First-principles data

Sc₃MgC in C2/m, No. 12 was studied in DFT-r2SCAN, where its nearest neighbours (Sc–C) equals 2.18 Å and its nearest neighbours (Sc–Mg) equals 3.17 Å.
Within r2SCAN+U+rVV10, SrCoI₄ in I4₁/amd, No. 141 is found to have a nearest neighbours (Co–I) of 2.59 Å and a nearest neighbours (Sr–I) of 3.33 Å.
Within DFT-r2SCAN, La₃Pd₂Ag₄ in C2/m, No. 12 is found to have a nearest neighbours (Ag–Ag) of 2.73 Å, a nearest neighbours (Pd–Ag) of 2.76 Å and a nearest neighbours (La–Pd) of 3.10 Å.
TaMoRuPt in Pmmm, No. 47 was studied in DFT-r2SCAN, where its nearest neighbours (Mo–Ru) equals 2.77 Å and its nearest neighbours (Ta–Pt) equals 2.77 Å.
La₂Au in Pnma, No. 62 was studied in DFT-r2SCAN, where its nearest neighbours (La–Au) equals 3.05 Å.
Hf₅FeSb₂ in I4/mcm, No. 140 was studied in DFT-r2SCAN, where its nearest neighbours (Fe–Fe) equals 2.75 Å, its nearest neighbours (Hf–Hf) equals 2.75 Å, its nearest neighbours (Hf–Fe) equals 2.76 Å and its nearest neighbours (Hf–Sb) equals 2.88 Å.
Within r2SCAN+rVV10, NaEuHgSb in F-43m, No. 216 is found to have a nearest neighbours (Eu–Hg) of 3.30 Å, a nearest neighbours (Na–Hg) of 3.30 Å and a nearest neighbours (Na–Sb) of 3.30 Å.
Y₆AlSi₂ in Immm, No. 71 was studied in DFT-r2SCAN, where its nearest neighbours (Si–Si) equals 2.37 Å, its nearest neighbours (Y–Si) equals 2.87 Å and its nearest neighbours (Y–Al) equals 3.11 Å.
Within DFT-r2SCAN, MgPtGe in F-43m, No. 216 is found to have a nearest neighbours (Mg–Pt) of 2.62 Å and a nearest neighbours (Pt–Ge) of 2.62 Å.
AlI₃Cl₄ in Pmn2₁, No. 31 was studied in r2SCAN+rVV10, where its nearest neighbours (Al–Cl) equals 2.10 Å and its nearest neighbours (I–I) equals 2.74 Å.
Within r2SCAN+rVV10, double perovskite Cs₂NaScCl₆ in Fm-3m, No. 225 is found to have a nearest neighbours (Sc–Cl) of 2.48 Å, a nearest neighbours (Na–Cl) of 2.72 Å and a nearest neighbours (Cs–Cl) of 3.68 Å.
Within r2SCAN+rVV10, Ba₂MgZnSb₄ in I-4m2, No. 119 is found to have a nearest neighbours (Mg–Sb) of 2.81 Å, a nearest neighbours (Zn–Sb) of 2.81 Å, a nearest neighbours (Sb–Sb) of 3.16 Å and a nearest neighbours (Ba–Sb) of 3.55 Å.